Simulation summary

ZrTiNbN$_{3}$ [I4mm, no. 107], under biaxial strain of -0.5% in the (001) plane by PET-OMat-S (machine-learned potential) -> V/N 11.0 A^3/atom
Pb2ZrTiO6 [Pmm2] by PBE -> V/N 14.4 A^3/atom